the reaction Al(EtCp)I2* → AlI2* + (EtCp)* on Al/Ir-terminated IrAl(110) by harmonic transition-state theory on optB88-vdW//rev-vdW-DF2 (remark: the same calculation in rev-vdW-DF2 missed its lab check on barriers; further bonds break past the saddle) => lg(k_rev/s⁻¹) at 300 °C, site-normalised, unit coverages 7.3
the reaction C2* → 2 C* on Al/Co-terminated CoAl(110) by harmonic transition-state theory on RPBE//rev-vdW-DF2 (remark: the saddle has no imaginary mode on a rigid slab; the surface itself rearranges) => lg(k_rev/s⁻¹) at 300 °C, site-normalised, unit coverages -1.7
reaction CH* → C* + H* on Al/Cu-terminated θ-CuAl2(101) by harmonic transition-state theory on rev-vdW-DF2 (remark: this method missed its lab check on barriers; the surface itself rearranges) => lg(k_rev/s⁻¹) at 300 °C, site-normalised, unit coverages 4.6
reaction Ni(dmap)* → Ni* + dmap* on Al/Ni-terminated NiAl(110) precovered with 5.3 Al(CH3) per nm², 0.94 nm² cell, dmap: 1-dimethylamino-2-propoxide by harmonic transition-state theory on RPBE//rev-vdW-DF2 (remark: an adsorbed state may be short-lived; the saddle has no imaginary mode on a rigid slab; a lower path may have been missed; DFT didn't follow the whole path) => lg(k_rev/s⁻¹) at 300 °C, site-normalised, unit coverages -2.1
surface step SiF4* → SiF3* + F* on the Si-terminated (011) facet of MnP-structured RhSi (axis convention b < a < c) at 15.2 Si/nm² precoverage, in-plane cell area 1.58 nm² by harmonic transition-state theory on RPBE//rev-vdW-DF2 => lg(k_rev/s⁻¹) at 300 °C, site-normalised, unit coverages -2.8, log₁₀ of the surface reaction probability per collision from the gas phase at 300 °C -12.7
the reaction C2H6* → 2 CH3* on Pt(111) by harmonic transition-state theory on RPBE//rev-vdW-DF2 => lg(k_rev/s⁻¹) at 300 °C, site-normalised, unit coverages -9.3, log₁₀ of the surface reaction probability per collision from the gas phase at 300 °C -26.9
bond scission in Al(CH3)3* to give Al(CH3)2* and CH3* on Al-terminated RuAl(100) with a pre-existing Ru adlayer of 22.3 atoms per nm², in-plane cell area 1.07 nm² by harmonic transition-state theory on rev-vdW-DF2 (remark: this method missed its lab check on clean surfaces' barriers; the program warned about an electronic state; an adsorbed state may be short-lived; the surface itself rearranges; the layer rearranges into a lower form than its reference; the layer has a lower arrangement that the search missed; the layer is metastable; no saddle was found on the path) => lg(k_rev/s⁻¹) at 300 °C, site-normalised, unit coverages 7.7
reaction MoH2Cp2* + O* → MoH2(Cp)* + cyclo[CH(O)CHCHCHCH]* on Mo(111) by harmonic transition-state theory on RPBE//rev-vdW-DF2 (remark: the barrier may be far too high, as the path may not begin at the reactant's lowest pose; DFT didn't follow the whole path) => lg(k_rev/s⁻¹) at 300 °C, site-normalised, unit coverages -1.3
SiI3OCH(CH3)2(a) → CH3CH(CH3)O(a) + SiI3(a), Ti5Si3(0001), Si/Ti termination by harmonic transition-state theory on optB88-vdW//rev-vdW-DF2 (remark: the same calculation in rev-vdW-DF2 missed its lab check on barriers; the program warned about an electronic state; it probably has a faster way to split; further bonds break past the saddle) => lg(k_rev/s⁻¹) at 300 °C, site-normalised, unit coverages -9.0, log₁₀ of the surface reaction probability per collision from the gas phase at 300 °C 0.0
reaction MoH2(cyclo[CCHCHCHCH])(Cp)* → MoH2(Cp)* + cyclo[CCHCHCHCH]* on Mo/N-terminated β-Mo2N(001) by harmonic transition-state theory on optB88-vdW//rev-vdW-DF2 (remark: the same calculation in rev-vdW-DF2 missed its lab check on barriers) => lg(k_rev/s⁻¹) at 300 °C, site-normalised, unit coverages 9.1
the reaction Si2H6* → 2 SiH3* on Rh(111) precovered with 2.5 Me-amd per nm², 1.57 nm² cell, Me-amd: N,N'-dimethylacetamidinate by harmonic transition-state theory on RPBE//rev-vdW-DF2 (remark: a bond is so stretched that an adsorbate may be little more than its pieces; the path may rise further; only an estimate, as no saddle converged; further bonds break past the saddle) => lg(k_rev/s⁻¹) at 300 °C, site-normalised, unit coverages -16.1
SiH4(ads) → SiH3(ads) + H(ads) on CoSi2(110) with mixed Co/Si termination by harmonic transition-state theory on r²SCAN+rVV10//rev-vdW-DF2 (remark: the same calculation in rev-vdW-DF2 missed its lab check on barriers; it probably has a faster way to split; no saddle, as the path falls straight to the products; a reactant or product has no intact minimum) => lg(k_rev/s⁻¹) at 300 °C, site-normalised, unit coverages 2.6
reaction Al(CH3CH(CH2)CH3)2(iPr-amd)* → Al(CH3CH(CH2)CH3)(iPr-amd)* + CH3CH(CH2)CH3* on Al/Cu-terminated η2-CuAl(001) (axes b < c < a), iPr-amd: N,N'-diisopropylacetamidinate by harmonic transition-state theory on RPBE//rev-vdW-DF2 => lg(k_rev/s⁻¹) at 300 °C, site-normalised, unit coverages 1.3, log₁₀ of the surface reaction probability per collision from the gas phase at 300 °C -21.7
the reaction N(CH3)2* → CH3NCH2* + H* on Co/Si-terminated CoSi(100) precovered with 12.8 Si per nm², 1.17 nm² cell by harmonic transition-state theory on r²SCAN+rVV10//rev-vdW-DF2 (remark: the same calculation in rev-vdW-DF2 missed its lab check on clean surfaces' barriers; the surface itself rearranges; the barrier may be too high, as the path starts above the reactants' lowest state; the slab's lower magnetic state isn't used) => lg(k_rev/s⁻¹) at 300 °C, site-normalised, unit coverages 0.3
dissociation of adsorbed Ir(cyclo[CCHCHCHCH]) into Ir* and cyclo[CCHCHCHCH]* on Ir(100) by harmonic transition-state theory on rev-vdW-DF2 (remark: this method missed its lab check on barriers) => lg(k_rev/s⁻¹) at 300 °C, site-normalised, unit coverages 10.3
reaction Ti(N(CH3)2)3(Cp)* → Ti(N(CH3)2)3* + (Cp)* on Si-terminated C49-TiSi2(021) (axes a < c < b) by harmonic transition-state theory on RPBE//rev-vdW-DF2 (remark: only an estimate, as no saddle converged) => lg(k_rev/s⁻¹) at 300 °C, site-normalised, unit coverages 2.4, log₁₀ of the surface reaction probability per collision from the gas phase at 300 °C -23.0
reaction SiH3CH3* → CH3* + SiH3* on Ru/Si-terminated CsCl-type RuSi(110) precovered with 3.1 PF3 per nm², in-plane cell area 0.97 nm² by harmonic transition-state theory on RPBE//rev-vdW-DF2 (remark: the surface itself rearranges) => lg(k_rev/s⁻¹) at 300 °C, site-normalised, unit coverages 6.8, log10 γ (reaction probability per gas-phase collision with the surface, no blocking by the layer, 300 °C) -14.6
the reaction SiH2Cl2* → SiHCl2* + H* on Ni/Si-terminated NiSi(111) precovered with 1.9 (Cp) per nm², 1.54 nm² cell by harmonic transition-state theory on r²SCAN+rVV10//rev-vdW-DF2 (remark: the same calculation in rev-vdW-DF2 missed its lab check on clean surfaces' barriers; getting through the layer probably has a higher barrier; no saddle, as the path falls straight to the products) => lg(k_rev/s⁻¹) at 300 °C, site-normalised, unit coverages -0.3, log10 γ (reaction probability per gas-phase collision with the surface, no blocking by the layer, 300 °C) -0.1
reaction AlH2(hfac)* → AlH(hfac)* + H* on Cu(111), hfac: hexafluoroacetylacetonate by harmonic transition-state theory on rev-vdW-DF2 (remark: this method missed its lab check on barriers; the saddle is mainly another motion than the bond's breaking) => lg(k_rev/s⁻¹) at 300 °C, site-normalised, unit coverages 10.8, log₁₀ of the surface reaction probability per collision from the gas phase at 300 °C 0.0
the reaction Ru(Me-amd)2(CO)2* → Ru(CH3NC(CH3)NCH2)(Me-amd)(CO)2* + H* on Ru(0001) precovered with 12.6 Si per nm², 1.59 nm² cell, Me-amd: N,N'-dimethylacetamidinate by harmonic transition-state theory on RPBE//rev-vdW-DF2 (remark: the surface itself rearranges; the layer rearranges into a higher form than its reference, and a lower one may exist; an adsorbed state may be short-lived; the layer has a lower arrangement that the search missed; the search may have missed a lower arrangement of the layer) => lg(k_rev/s⁻¹) at 300 °C, site-normalised, unit coverages 10.0
reaction Si2H6* → 2 SiH3* on Ni-terminated δ-Ni2Si(100) (axes b < a < c) precovered with 13.4 Si per nm², in-plane cell area 1.05 nm² by harmonic transition-state theory on RPBE//rev-vdW-DF2 (remark: the surface itself rearranges) => lg(k_rev/s⁻¹) at 300 °C, site-normalised, unit coverages -10.7
reaction Si2H6* + Cl* → SiH3SiH2* + HCl* on Si-terminated Mo5Si3(110) by harmonic transition-state theory on optB88-vdW//rev-vdW-DF2 (remark: the same calculation in rev-vdW-DF2 missed its lab check on barriers; only an estimate, as no saddle converged; a reactant or product has no intact minimum) => lg(k_rev/s⁻¹) at 300 °C, site-normalised, unit coverages 9.4
bond scission in Ni(CO)4* to give Ni(CO)3* and CO* on Si-terminated NiSi2(111) with a pre-existing Ni adlayer of 15.6 atoms per nm², in-plane cell area 1.15 nm² by harmonic transition-state theory on optB88-vdW//rev-vdW-DF2 (remark: the same calculation in rev-vdW-DF2 missed its lab check on clean surfaces' barriers; the saddle is mainly another motion than the bond's breaking) => lg(k_rev/s⁻¹) at 300 °C, site-normalised, unit coverages -12.0, log₁₀ of the surface reaction probability per collision from the gas phase at 300 °C 0.0
W(110) surface reaction step WO2Cl2(s) + Si(CH3)3(s) → WO2Cl(s) + SiCl(CH3)3(s), with (s) denoting an adsorbed surface species by harmonic transition-state theory on RPBE//rev-vdW-DF2 (remark: an earlier saddle may be higher) => lg(k_rev/s⁻¹) at 300 °C, site-normalised, unit coverages 1.1
reaction Ti(CH3)2Cp2* → Ti(cyclo[CCHCHCHCH])(CH3)2(Cp)* + H* on Si-terminated TiSi(210) (axes b < c < a) by harmonic transition-state theory on r²SCAN+rVV10//rev-vdW-DF2 (remark: the same calculation in rev-vdW-DF2 missed its lab check on barriers; an adsorbate's ring lies on the surface, and has nearly left its metal) => lg(k_rev/s⁻¹) at 300 °C, site-normalised, unit coverages -1.7
the reaction Si2H6* → SiH3SiH2* + H* on Si-terminated IrSi(011) (axes b < a < c) precovered with 4.4 PF3 per nm², 1.57 nm² cell by harmonic transition-state theory on rev-vdW-DF2 (remark: this method missed its lab check on clean surfaces' barriers; the surface itself rearranges; a bond is so stretched that an adsorbate may be little more than its pieces; the saddle has no imaginary mode on a rigid slab) => lg(k_rev/s⁻¹) at 300 °C, site-normalised, unit coverages 8.3
Si2H6(a) → SiH3SiH2(a) + H(a) on Si-terminated Mo3Si(110) predosed to a coverage of 8.9 Cl atoms/nm², in-plane cell area 1.35 nm² by harmonic transition-state theory on RPBE//rev-vdW-DF2 (remark: the layer rearranges into a higher form than its reference, and a lower one may exist; no saddle, and the path may rise further) => lg(k_rev/s⁻¹) at 300 °C, site-normalised, unit coverages 7.4, log10 γ (reaction probability per gas-phase collision with the surface, no blocking by the layer, 300 °C) -24.5